{"compound": "ZrPdGa2", "space_group": "Pnma", "method": "r²SCAN", "abs. cross section per particle volume (small sphere in water, 400–700 nm) [μm²/μm³]": 11, "abs. cross section per particle volume (small sphere in water, 700–1350 nm) [μm²/μm³]": 3.6}